the aqueous cleavage of the Sn-O bond of Sn(CH3)(OH)2-OSn(OH)2CH3 (a cluster model of a tin-oxo resist) by two HF, 3 further explicit waters, etchant at 1 mol/L, its parts already together, a path on which the metal first binds the new group | ωB97M-V/SMD//B3LYP-D4 (remark: this method missed its lab check; includes the metal's uptake of water; the metal may hold too few waters; forms with a further bridge, which can be much lower, were left out) | free energy of the product complex with respect to the isolated reactants at 25 °C: -62.9 kJ mol⁻¹
hydrolysis of the Si–O bond in the SiO2 cluster model SiF3-OSi(OH)F2 by H2O in aqueous solution, associative reaction in pure water with 3 more waters included explicitly | PBE0-D3(BJ)/SMD//B3LYP-D4 (remark: this method missed its lab check) | free energy of the product complex with respect to the isolated reactants at 25 °C: -3.8 kJ mol⁻¹
aqueous cleavage of the Si-O bond of Si(OH)3-OB(OH)3⁻ (a cluster model of borosilicate glass) by H3PO4 with H3O⁺, 1 M pre-complexed etchant, +3 explicit H2O, associative route | ωB97M-V/C-PCM//B3LYP-D4 (remark: this method missed its lab check) | free energy of the product complex with respect to the isolated reactants at 25 °C: -46.6 kJ mol⁻¹
the aqueous cleavage of the Ge-Ge bond of Ge(GeH3)(OH)2-GeH3 (a cluster model of germanium) by HF2⁻, 4 further explicit waters, etchant at 1 mol/L, associative path | PBE0-D3(BJ)/SMD//B3LYP-D4 (remark: this method missed its lab check) | free energy of the product complex with respect to the isolated reactants at 25 °C: 21.7 kJ mol⁻¹
aqueous cleavage of the Si-N bond of SiCl(OH)2-NHSiH3 (a cluster model of nitride with leftover Cl) by H2PO4⁻, 3 additional explicit water molecules, 1 M etchant, associative mechanism | r2SCAN-D4/SMD//B3LYP-D4 (remark: this method missed its lab check) | free energy of the product complex with respect to the isolated reactants at 25 °C: -32.0 kJ mol⁻¹
aqueous-phase reaction of two molecules of HF with the low-k SiCOH model cluster Si(OH)2F–CH3 that breaks the Si–C bond, 1 M pre-complexed etchant, +3 explicit H2O, associative route | ωB97M-V/C-PCM//B3LYP-D4 (remark: this method missed its lab check) | free energy of the product complex with respect to the isolated reactants at 25 °C: -86.1 kJ mol⁻¹
aqueous-phase reaction of HF2⁻ with GeH2(GeH3)-GeH3 (Ge cluster model) that breaks the Ge-Ge bond, 4 extra explicit H2O, [etchant] = 1 M, direct route, no adduct | ωB97M-V/SMD//B3LYP-D4 (remark: this method missed its lab check; a structure keeps a stray imaginary mode) | free energy of the product complex with respect to the isolated reactants at 25 °C: 26.0 kJ mol⁻¹
the aqueous oxidation of the Ge-H bond of GeH(GeH3)2-H (a cluster model of germanium) by Cl2, 3 further explicit waters, etchant at 1 mol/L, one-step oxidation | r2SCAN-D4/SMD//B3LYP-D4 (remark: this method missed its lab check) | free energy of the product complex with respect to the isolated reactants at 25 °C: -270.4 kJ mol⁻¹
wet-etch step in which aqueous F⁻ breaks the Si-Ge bond of the SiGe cluster model Si(OH)2F-GeH3, 3 additional explicit water molecules, 1 M etchant, associative mechanism | ωB97M-V/C-PCM//B3LYP-D4 (remark: this method missed its lab check) | free energy of the product complex with respect to the isolated reactants at 25 °C: -100.3 kJ mol⁻¹
OH⁻-mediated In–N bond scission in the InN model cluster In(OH)2(H2O)-NH2 in water, 3 additional explicit water molecules, 1 M etchant, hydrolysis | LC-ωPBE-D3(BJ)/SMD//B3LYP-D4 (remark: this method missed its lab check; includes the metal's uptake of water; the metal may hold too few waters) | free energy of the product complex with respect to the isolated reactants at 25 °C: 11.4 kJ mol⁻¹
the aqueous cleavage of the Si-O bond of Si(CH3)F2-OSiH3 (a cluster model of a low-k organosilicate) by HF with H3O⁺, 3 further explicit waters, etchant at 1 mol/L, its parts already together, associative path | r2SCAN-D4/SMD//B3LYP-D4 (remark: this method missed its lab check) | free energy of the product complex with respect to the isolated reactants at 25 °C: 28.3 kJ mol⁻¹
attack of aqueous F⁻, accompanied by NH4⁺, on SiCN (modeled by the Si(CH2SiH3)(OH)2-NHSiH3 cluster) with rupture of the Si–N bond, 1 M pre-complexed etchant, +3 explicit H2O, associative route | LC-ωPBE-D3(BJ)/SMD//B3LYP-D4 (remark: this method missed its lab check) | free energy of the product complex with respect to the isolated reactants at 25 °C: -0.5 kJ mol⁻¹
OH⁻-mediated Si–Ge bond scission in the SiGe model cluster Si(GeH3)(OH)F-GeH3 in water, 3 additional explicit water molecules, 1 M etchant, associative mechanism | ωB97M-V/SMD//B3LYP-D4 (remark: this method missed its lab check) | free energy of the product complex with respect to the isolated reactants at 25 °C: -123.2 kJ mol⁻¹
Si-Si scission by OH⁻(aq) (Si model cluster: SiH2(SiH3)-SiH3), 4 additional explicit water molecules, 1 M etchant, associative mechanism | LC-ωPBE-D3(BJ)/SMD//B3LYP-D4 (remark: this method missed its lab check) | free energy of the product complex with respect to the isolated reactants at 25 °C: -60.0 kJ mol⁻¹
OH⁻-mediated Sn–O bond scission in the SnO2 model cluster Sn(OH)3-OSn(OH)3 in water, 6 additional explicit water molecules, 1 M etchant, hydrolysis | r2SCAN-D4/SMD//B3LYP-D4 (remark: this method missed its lab check; includes the metal's uptake of water; the metal may hold too few waters; forms with a further bridge, which can be much lower, were left out) | free energy of the product complex with respect to the isolated reactants at 25 °C: -159.6 kJ mol⁻¹
Si-Si scission by OH⁻(aq) (Si model cluster: Si(SiH3)2(OH)-SiH3), no extra explicit H2O, [etchant] = 1 M, associative mechanism | ωB97M-V/C-PCM//B3LYP-D4 (remark: this method missed its lab check; with so few waters the separated reactants lie too high, so the etchant seems too reactive) | free energy of the product complex with respect to the isolated reactants at 25 °C: -144.5 kJ mol⁻¹